tetragonal SrVFeP$_2$ [I-4m2] | PET-OMat-S (machine-learned potential) | formation energy -0.8 eV atom⁻¹
triclinic CdGe$_2$O$_5$ [P-1] | BLYP+D3(BJ) (remark: doubtful: it includes the strain energy of another functional's geometry) | formation energy -1.5 eV atom⁻¹
tetragonal ZrRu$_2$N [P4/nmm] | LDA (remark: doubtful: it includes the strain energy of another functional's geometry) | formation energy -0.8 eV atom⁻¹
cubic MgPt$_2$Ga [Fm-3m] | GGA-PBEsol | formation energy -0.7 eV atom⁻¹
cubic CrAl [Fd-3m] | r²SCAN | formation energy -0.2 eV atom⁻¹
orthorhombic Pb$_5$Sn$_2$Se$_7$ [Immm], Immm ordered phase, 29% dissimilar pairs | PET-OMAD-S (machine-learned potential) | formation energy -0.5 eV atom⁻¹
Mo2Ru [P-3m1] | GGA-PBEsol | formation energy 0.2 eV atom⁻¹
Ag2Co2PtAl5 [C2/m] | r²SCAN (remark: doubtful: it includes the strain energy of another functional's geometry) | formation energy -0.4 eV atom⁻¹